Simulation summary

r2SCAN-D4//ωB97X-D3(BJ) gives the protonolysis reaction TaI5(g) + H2O2(g) → Ta(OOH)I4(g) + HI(g) (remark: the same calculation in ωB97M-V missed its lab check on transition metals' reaction enthalpies) a reaction enthalpy at 298 K of -46.8 kJ/mol.
ωB97M-V//ωB97X-D3(BJ) predicts that ScBr3 + (CH3)3CNH2 → Sc((CH3)3CNH)Br2 + HBr (protonolysis, gas phase) (remark: this method missed its lab check on transition metals' reaction enthalpies) has a reaction enthalpy at 298 K of 78.4 kJ/mol, a Gibbs energy of reaction at 100 °C and 1 bar of 87.9 kJ/mol, a Gibbs energy of reaction at 200 °C and 1 bar of 90.6 kJ/mol, a Gibbs energy of reaction at 300 °C and 1 bar of 93.2 kJ/mol and a Gibbs energy of reaction at 400 °C and 1 bar of 95.7 kJ/mol.
r2SCAN-D4//ωB97X-D3(BJ) gives the protonolysis reaction MoCl2F4(g) + HCl(g) → MoCl3F3(g) + HF(g) (remark: the same calculation in ωB97M-V missed its lab check on transition metals' reaction enthalpies) a reaction enthalpy at 298 K of 24.8 kJ/mol.
CCSD(T)//ωB97X-D3(BJ) gives the protonolysis reaction Nb(NH2)3Cl2(g) + NH3(g) → Nb(NH2)4Cl(g) + HCl(g) (remark: the same calculation in ωB97M-V missed its lab check on transition metals' reaction enthalpies) a reaction enthalpy at 298 K of 62.1 kJ/mol.
PBE0-D3(BJ)//ωB97X-D3(BJ) predicts that WCl6 + CH3C(O)OH → W(CH3C(O)O)Cl5 + HCl (protonolysis, gas phase) (remark: the same calculation in ωB97M-V missed its lab check on transition metals' reaction enthalpies) has a reaction enthalpy at 298 K of 8.6 kJ/mol.
ωB97M-V//ωB97X-D3(BJ) predicts that the gas-phase ligand exchange Ni(acac)2 + SiCl4 → Ni(acac)Cl + SiCl3OC(CH3)(CHC(CH3)(O)) (acac: acetylacetonate) (remark: not checked against measurements; a ground state's spin is unsure) has a reaction enthalpy at 298 K of 46.1 kJ/mol, a Gibbs energy of reaction at 100 °C and 1 bar of 38.7 kJ/mol, a Gibbs energy of reaction at 200 °C and 1 bar of 37.0 kJ/mol, a Gibbs energy of reaction at 300 °C and 1 bar of 35.4 kJ/mol and a Gibbs energy of reaction at 400 °C and 1 bar of 33.8 kJ/mol.
PW6B95-D3(BJ)//ωB97X-D3(BJ) predicts that the gas-phase ligand-exchange reaction HfF4 + GeH4 → HfHF3 + GeH3F (remark: not checked against measurements) has a reaction enthalpy at 298 K of 159.4 kJ/mol.
ωB97M-V//ωB97X-D3(BJ) predicts that the protonolysis reaction In(NH2)Cl2(g) + NH3(g) → In(NH2)2Cl(g) + HCl(g) has a reaction enthalpy at 298 K of 97.2 kJ/mol, a Gibbs energy of reaction at 100 °C and 1 bar of 97.6 kJ/mol, a Gibbs energy of reaction at 200 °C and 1 bar of 97.3 kJ/mol, a Gibbs energy of reaction at 300 °C and 1 bar of 96.7 kJ/mol and a Gibbs energy of reaction at 400 °C and 1 bar of 95.9 kJ/mol.
r2SCAN-D4//ωB97X-D3(BJ) predicts that the gas-phase protolysis Zr(OH)2F2 + H2O → Zr(OH)3F + HF (remark: the same calculation in ωB97M-V missed its lab check on transition metals' reaction enthalpies) has a reaction enthalpy at 298 K of 56.0 kJ/mol.
ωB97M-V//ωB97X-D3(BJ) gives the gas-phase protolysis Ni(acac)2 + HCOOH → Ni(HCOO)(acac) + Hacac (Hacac: acetylacetone (enol), acac: acetylacetonate) (remark: this method missed its lab check on transition metals' reaction enthalpies; a ground state's spin is unsure) a reaction enthalpy at 298 K of 30.6 kJ/mol, a Gibbs energy of reaction at 100 °C and 1 bar of 23.6 kJ/mol, a Gibbs energy of reaction at 200 °C and 1 bar of 21.5 kJ/mol, a Gibbs energy of reaction at 300 °C and 1 bar of 19.5 kJ/mol and a Gibbs energy of reaction at 400 °C and 1 bar of 17.4 kJ/mol.
ωB97M-V//ωB97X-D3(BJ) predicts that the gas-phase insertion Mo((CH3)3CN)2Cl2 + SiCl2 → Mo((CH3)3CN)2(SiCl3)Cl (remark: this method missed its lab check on transition metals' reaction enthalpies) has a reaction enthalpy at 298 K of -155.8 kJ/mol, a Gibbs energy of reaction at 100 °C and 1 bar of -86.6 kJ/mol, a Gibbs energy of reaction at 200 °C and 1 bar of -67.1 kJ/mol, a Gibbs energy of reaction at 300 °C and 1 bar of -47.7 kJ/mol and a Gibbs energy of reaction at 400 °C and 1 bar of -28.3 kJ/mol.
optB88-vdW//PBE0-D3(BJ) predicts that the gas-phase reaction CH3CH2N(CH3)CH3 → HN(CH3)2 + C2H4 (remark: not checked against measurements) has a reaction enthalpy at 298 K of 85.5 kJ/mol.
PBE0-D3(BJ)//ωB97X-D3(BJ) predicts that the gas-phase protolysis Ru(Me-amd)2(CO)2 + N2H4 → Ru(Me-amd)(NH2NH)(CO)2 + HMe-amd (HMe-amd: N,N'-dimethylacetamidine, Me-amd: N,N'-dimethylacetamidinate) (remark: the same calculation in ωB97M-V missed its lab check on transition metals' reaction enthalpies) has a reaction enthalpy at 298 K of 52.6 kJ/mol.
PW6B95-D3(BJ)//ωB97X-D3(BJ) predicts that the gas-phase ligand exchange Hf(N(CH3)2)3Cp + SiH2Cl2 → Hf(N(CH3)2)2CpCl + SiH2ClN(CH3)2 (remark: not checked against measurements) has a reaction enthalpy at 298 K of -95.1 kJ/mol.
r2SCAN-D4//ωB97X-D3(BJ) gives the homogeneous gas reaction in which IrCl3 oxidatively adds CH3OH to afford IrH(CH3O)Cl3 (remark: the same calculation in ωB97M-V missed its lab check on transition metals' reaction enthalpies; strong spin-orbit coupling is left out) a reaction enthalpy at 298 K of -71.0 kJ/mol.
r2SCAN-D4//ωB97X-D3(BJ) predicts that the protonolysis reaction W(OH)Cl4(g) + H2O(g) → W(OH)2Cl3(g) + HCl(g) (remark: the same calculation in ωB97M-V missed its lab check on transition metals' reaction enthalpies; strong spin-orbit coupling is left out) has a reaction enthalpy at 298 K of -7.3 kJ/mol.